compound; symmetry; system; functional; remark; result
GeSeTe; P21/m; -; rVV10; -; "density of states within about 0.2 eV of the Fermi level 0.063 states/eV per atom; shear modulus (Hill average) 15.01 GPa; Young's modulus (Hill average) 37.89 GPa; Poisson's ratio (Hill average) 0.262"
orthorhombic InAlSe2; Pmn21, No. 31; -; AM05; -; volume 24.8 Å³ per atom
Au2Zn2Al; -; thin (010)-oriented layer, thickness ≈ 14 Å, indices referred to the ordered cell; WC; -; density of states within about 0.2 eV of the Fermi level 0.355 states/eV per atom
Ruddlesden-Popper Ba2SnO4; I4/mmm, No. 139; Br_{O} defect (next to 1 Sn), 1 of 20 replaced; r2SCAN+D3(BJ); doubtful: it includes the strain energy of another functional's geometry; substitution energy 3.82 eV
trigonal Ru2Co3Ni; P3m1, No. 156; -; HSE06; -; largest spin moment on one atom 2.168 μB
GdOCl; P4/nmm; (100) surface, 9.7 Å film; HSE03; -; ionization energy 6.41 eV
VPdAu; I4mm; (100) surface, 11.0 Å film; HSE06; doubtful: it includes the strain energy of another functional's geometry; surface energy 1.44 J/m²
orthorhombic TiMo; Pmmn, No. 59; -; r²SCAN; -; "lattice constant a 3.162 Å; lattice constant b 4.469 Å; lattice constant c 9.110 Å; density 7.421 g/cm³; mean distance to the nearest neighbour 2.672 Å; shortest distance between two atoms 2.647 Å"
monoclinic Ga2AlN3; Cc, No. 9; P_{N} defect (site 2 of 3), 1 of 24 replaced; LDA; doubtful: it includes the strain energy of another functional's geometry; substitution energy 3.28 eV
tetragonal Ta4RhCo; P4/mcc, No. 124; (101) face, slab thickness = 5.8 Å; PBEsol; -; surface energy 2.91 J/m²
monoclinic NaMn3O6; C2/m, No. 12; -; r2SCAN+rVV10; doubtful: it includes the strain energy of another functional's geometry; formation energy -2.08 eV per atom
HfMnO4; P2/c; (010) surface, 15.4 Å film; HSE06; not the ground state; ionization energy 8.52 eV
orthorhombic BaCaGe; Pnma, No. 62; (100) face, slab thickness = 8.5 Å; WC; -; surface energy 1.02 J/m²
monoclinic GeGa4Se7; Pc, No. 7; As_{Se} defect (site 2 of 7), 1 of 28 replaced; PBEsol; doubtful: the moment doesn't fit the electron count, so bands are partly filled on this k-mesh; "net spin moment of the cell 0.744 μB; largest spin moment on one atom 0.160 μB"
orthorhombic V3Cr; Immm, No. 71; -; r²SCAN; -; volume 12.7 Å³ per atom
orthorhombic K3H2F; Immm, No. 71; (100) face, slab thickness = 9.7 Å; r²SCAN; -; electron affinity 0.39 eV
Pd5Zn; P-62m; (10-10) surface, 4.1 Å film; LDA; -; calculated band gap 0.00 eV
tetragonal WFe2Al; P4/mmm, No. 123; (110) face, slab thickness = 8.1 Å; r²SCAN; -; "mean distance to the nearest neighbour 2.439 Å; distance between the film's outermost nuclei 6.442 Å; shortest distance between two atoms 2.345 Å"
Pd5Cu4; I4/mmm; neutral Cu-on-Pd antisite (next to 6 Cu and 6 Pd), 27-atom cell, Cu-rich; PBEsol; -; formation energy -0.24 eV
trigonal ZnBi2O6; P-31m, No. 162; (10-11) face, slab thickness = 9.7 Å; r²SCAN; -; electron affinity 7.14 eV
tetragonal YRh2B2C; I4/mmm, No. 139; (100) face, slab thickness = 5.6 Å; SCAN+rVV10; -; calculated band gap 0.00 eV
tetragonal Mg4La5Ag; P4/mmm, No. 123; Cu_{Ag} defect, 1 of 4 replaced; HSE06; -; substitution energy 0.39 eV
orthorhombic NbPdSi; Pnma, No. 62; -; optB88-vdW; -; density of states within about 0.4 eV of the Fermi level 0.570 states/eV per atom
cubic TaCoCuAl; F-43m, No. 216; (110) face, slab thickness = 8.4 Å; optB86b-vdW; -; work function 4.78 eV